First-principles data

| Compound | Space group | Case | Method | Remark | Result |
|---|---|---|---|---|---|
| monoclinic HfO2 | P21/c | C on O's site next to interstitial H, charge +1, on the O site with 3 Hf at 2.04 to 2.14 Å, atom: C with 1 H at 1.09 Å, 1 O at 1.53 Å and 3 Hf at 2.18 to 2.84 Å, part of the defect | r2SCAN ΔSCF | such values missed their lab check | core-level C 1s binding-energy shift (relative to interstitial C at charge +4) -8.52 eV; initial-state part of the C 1s shift (relative to interstitial C at charge +4) -7.64 eV; final-state (screening) part of the C 1s shift (relative to interstitial C at charge +4) -0.88 eV |
| bare β-Si₃N₄ (101̄0) surface | - | C atom (in CH3Al; bonded to 3 H and Al) of reacted AlMe2Cl (split into CH3Al (on N), CH3 (on Si) and Cl (on Si)), adsorbed at an areal density of 0.76/nm² | PBEsol ΔSCF on r2SCAN+rVV10 geometries | not checked against measurements; other products may be lower | core-level C 1s binding-energy shift (relative to C bonded to 3 H and Al in gaseous AlMe2Cl) -0.33 eV |
| clean α-Al₂O₃(0001) surface | - | C atom (in CH3; bonded to 3 H, and to Al of the surface; one of 2 alike) of reacted AlMe3 (split into CH3Al (on O) and 2 × CH3 (on Al)), adsorbed at an areal density of 0.73/nm² | r2SCAN ΔSCF on r2SCAN+rVV10 geometries | not checked against measurements; other products may be lower | core-level C 1s binding-energy shift (relative to C bonded to 3 H and Al in gaseous AlMe3) -1.83 eV; initial-state part of the C 1s shift (relative to C bonded to 3 H and Al in gaseous AlMe3) -0.96 eV; final-state (screening) part of the C 1s shift (relative to C bonded to 3 H and Al in gaseous AlMe3) -0.87 eV |
| clean W(110) | - | C atom (in C8H10O2Ru; bonded to O and Ru, and to 3 W of the surface; C-O 1.38 Å, C-Ru 2.10 Å, C-surface W 2.05 to 2.33 Å) of reacted tricarbonyl(2,3-dimethylbutadiene)ruthenium (split into C8H10O2Ru (on W) and CO (on W)), adsorbed at an areal density of 0.88/nm² | r2SCAN ΔSCF on r2SCAN+rVV10 geometries | not checked against measurements; other products may be lower | core-level C 1s binding-energy shift (relative to C bonded to O and Ru in gaseous Ru(dmbd)(CO)3, after adding the adsorbate-free surface's work function) -3.71 eV; initial-state part of the C 1s shift (relative to C bonded to O and Ru in gaseous Ru(dmbd)(CO)3, after adding the adsorbate-free surface's work function) -0.22 eV; final-state (screening) part of the C 1s shift (relative to C bonded to O and Ru in gaseous Ru(dmbd)(CO)3, after adding the adsorbate-free surface's work function) -3.49 eV |
| Si(100)-(2×1) with the dangling bond of every dimer atom saturated by one H | - | C atom (in C5H3F6O2; bonded to H and 2 C) of reacted hexafluoroacetylacetone (enol) (turned into C5H3F6O2 (with H from the slab, on Si)), adsorbed at an areal density of 0.85/nm² | HSE06 ΔSCF on r2SCAN+rVV10 geometries | not checked against measurements; other products may be lower | core-level C 1s binding-energy shift (relative to C bonded to H and 2 C in gaseous Hhfac) -2.30 eV |
| clean Mo(110) | - | C atom (bonded to 2 H and 2 C) of intact adsorbed Si(nPr)Cl3, adsorbed at an areal density of 0.89/nm² | RPBE ΔSCF on r2SCAN+rVV10 geometries | not checked against measurements; at best metastable, as a reacted form is lower | core-level C 1s binding-energy shift (relative to C bonded to 2 H and 2 C in gaseous Si(nPr)Cl3, after adding the adsorbate-free surface's work function) -1.16 eV |
| Ru(0001), with a full layer of H in fcc hollows | - | C atom (in C4HF6; bonded to 2 F and C) of reacted hexafluorobutadiene (turned into C4HF6 (with H from the slab, on Ru)), coverage 0.99 per nm² | r2SCAN ΔSCF on r2SCAN+rVV10 geometries | not checked against measurements; other products may be lower | core-level C 1s binding-energy shift (relative to C bonded to 2 F and C in gaseous C4F6, after adding the adsorbate-free surface's work function) -2.84 eV; initial-state part of the C 1s shift (relative to C bonded to 2 F and C in gaseous C4F6, after adding the adsorbate-free surface's work function) -0.01 eV; final-state (screening) part of the C 1s shift (relative to C bonded to 2 F and C in gaseous C4F6, after adding the adsorbate-free surface's work function) -2.83 eV |
| SiO₂/4H-SiC stack with (0001) and (000-1) interfaces | - | C atom (bonded to 1 H at 1.09 Å and 3 Si at 1.86 Å; 0.8 Å into the 4H-SiC from the interface at the C face (000-1) of 4H-SiC) in a stack | PBEsol ΔSCF on HSE06 geometries | atoms' shifts narrowly missed their lab check; one small model of the interface | core-level C 1s binding-energy shift (relative to the mean line inside the 4H-SiC) 0.14 eV; initial-state part of the C 1s shift (relative to the mean line inside the 4H-SiC) -0.26 eV; final-state (screening) part of the C 1s shift (relative to the mean line inside the 4H-SiC) 0.40 eV |
| α-cristobalite SiO₂(101) slab with single (Q3) silanols at a coverage of 4.9 nm⁻² | - | C atom (in CH3Cl3MoO; bonded to 3 H and O) of the adsorbed product of the step O-MoCl4* + MeOH → O-MoCl3(OMe)* + HCl (earlier: MoCl5 binds at O-H and loses Cl as HCl), adsorbed at an areal density of 0.61/nm² | PBEsol ΔSCF on r2SCAN+rVV10 geometries | not checked against measurements; the product may have lower forms | core-level C 1s binding-energy shift (relative to C bonded to 3 H and O in gaseous MeOH) -0.13 eV |
| clean Ir(111) | - | C atom (bonded to F and 2 C, and to Ir of the surface; one of 2 alike) of intact adsorbed hexafluorobutadiene, adsorbed at an areal density of 0.98/nm² | RPBE ΔSCF on r2SCAN+rVV10 geometries | not checked against measurements | core-level C 1s binding-energy shift (relative to C bonded to 2 C and F in gaseous C4F6, after adding the adsorbate-free surface's work function) -3.15 eV |
| clean (010)-oriented NiSi surface (Pnma convention, b shorter than a and c) | - | C atom (bonded to 3 H and Al, and to Ni of the surface; C-Al 2.08 Å, C-surface Ni 2.20 Å) of intact adsorbed AlMe3, adsorbed at an areal density of 0.89/nm² | RPBE ΔSCF on r2SCAN+rVV10 geometries | not checked against measurements; the thin slab distorts; the surface is metastable, as it has a lower form; at best metastable, as a reacted form is lower | core-level C 1s binding-energy shift (relative to C bonded to 3 H and Al in gaseous AlMe3, after adding the adsorbate-free surface's work function) -1.28 eV |
| clean surface of InGaZnO₄ in the amorphous phase | - | C atom (bonded to 3 H and C; C-C 1.52 Å) of intact adsorbed AlMe2(OiPr), adsorbed at an areal density of 0.86/nm² | r2SCAN ΔSCF on r2SCAN+rVV10 geometries | not checked against measurements; one small patch, and a learned potential made the glass | core-level C 1s binding-energy shift (relative to C bonded to 3 H and C in gaseous AlMe2(OiPr)) -0.27 eV; initial-state part of the C 1s shift (relative to C bonded to 3 H and C in gaseous AlMe2(OiPr)) 0.79 eV; final-state (screening) part of the C 1s shift (relative to C bonded to 3 H and C in gaseous AlMe2(OiPr)) -1.06 eV |
| clean (101̄0) surface of AlN | - | C atom (bonded to H and 2 C; C-C 1.39 Å) of intact adsorbed pyridine, adsorbed at an areal density of 1.08/nm² | HSE06 ΔSCF on r2SCAN+rVV10 geometries | not checked against measurements; less sure, as electrons probably drifted into a level that the hole pulls down | core-level C 1s binding-energy shift (relative to C bonded to H and 2 C in gaseous pyridine, 1.39 and 1.39 Å from its heavy neighbours) 0.05 eV |
| clean (110) surface of NiAl | - | C atom (in C2H6ClSi; bonded to 3 H and Si; one of 2 alike) of reacted SiMe2Cl2 (split into C2H6ClSi (on Al and Ni) and Cl (on Al and Ni)), adsorbed at an areal density of 1.08/nm² | RPBE ΔSCF on r2SCAN+rVV10 geometries | not checked against measurements; other products may be lower | core-level C 1s binding-energy shift (relative to C bonded to 3 H and Si in gaseous SiMe2Cl2, after adding the adsorbate-free surface's work function) -2.05 eV |
| 4H-CSi | - | substitutional Nb impurity at the Si site, 4H polytype, charge +1, on the Si site with 4 C at 1.88 to 1.89 Å, atom: C with 3 Si at 1.88 to 1.89 Å and 1 Nb at 2.02 Å, 2.0 Å from the defect | PBEsol ΔSCF on r2SCAN geometries | such values missed their lab check | core-level C 1s binding-energy shift (relative to the same site in the perfect crystal) 0.27 eV; core-level C 1s binding-energy shift (relative to the mean over C's sites in the perfect crystal) 0.25 eV |
| C | Fd3̄m | complex of a substitutional N dopant and a substitutional O dopant, charge +1, atom: C with 1 O at 1.51 Å and 3 C at 1.51 to 1.54 Å, 1.5 Å from the defect | PBEsol ΔSCF on r2SCAN geometries | such values missed their lab check | core-level C 1s binding-energy shift (relative to the perfect crystal) 2.63 eV |
| TiN(111), with a full layer of O in the places of the next N, and H on one O in three | - | C atom (in C4H8O; bonded to 2 H and 2 C; one of 2 alike) of reacted butanal (turned into C4H9O2 (with OH from the slab, on Ti)), coverage 1.08 per nm² | PBEsol ΔSCF on r2SCAN+rVV10 geometries | not checked against measurements; an idealized termination; other products may be lower; the hole is probably overscreened in this small cell | core-level C 1s binding-energy shift (relative to C bonded to 2 H and 2 C in gaseous butanal, 1.52 and 1.52 Å from its heavy neighbours, after adding the adsorbate-free surface's work function) -2.33 eV |
| clean (110) surface of RuAl | - | C atom (bonded to 3 H and B, and to Ru of the surface; one of 2 alike) of intact adsorbed BMe3, adsorbed at an areal density of 1.00/nm² | RPBE ΔSCF on r2SCAN+rVV10 geometries | not checked against measurements | core-level C 1s binding-energy shift (relative to C bonded to 3 H and B in gaseous BMe3, after adding the adsorbate-free surface's work function) -1.61 eV |